Calculated properties

Calculations on trigonal SiO2(01-11) covered by cubic GeTe(110) with r2SCAN+rVV10 with HSE06 band edges yield a valence offset (film less substrate) of 4.34 eV and a conduction offset (film less substrate) of -3.25 eV.

With r2SCAN+rVV10 with HSE06 band edges, we obtain for TiO2(101) (I41/amd) covered by K2PtS2(001) a valence offset (film less substrate) of 3.01 eV and a conduction offset (film less substrate) of 1.82 eV.